GGA-PBEsol run on cesium dibromoiodide (CsIBr₂) (R-3m, #166), (11-20) slab, 12.8 Å thick film finished: surface energy = 0.07 J/m2
WC run on Rh₃NiAl₆(11-20) surface (P3m1, #156), 4.1 Å thick film finished: work function = 4.43 eV